compound; case; functional; remark; surface binding energy of the solute relative to a substitutional site in bulk Cu, negative for binding, at the most stable site on either fracture surface [eV]
Mn at the Σ3 (111)[1-10] symmetric tilt grain boundary in fcc Cu; one solute atom per 0.66 nm²; r2SCAN; not checked against measurements; -0.14